First-principles data

crystal  space group  system  functional  density of states N(E) averaged over approximately E_F ± 0.4 eV [states/eV per atom]
ordered Ta₀.₅Nb₀.₅Ru  P4/mmm, no. 123  Zr_Ta center, 1 in 8  DFT (PBE)  0.863